Calculated properties

Crystal & Symmetry & Case & Theory & Remark & Result \\
\hline
zinc beryllium aluminum oxide Zn3BeAl8O16 & P-4m2, no. 115 & - & HSE06 with spin-orbit coupling where it matters, at 300 K & - & conduction-band DOS effective mass from HSE06 0.40 m_0 \\
yttrium zirconium oxide Y2Zr2O7 & Fd-3m, no. 227 & (1 1 1) surface & r²SCAN & may be polar & surface energy 1.47 J m⁻² \\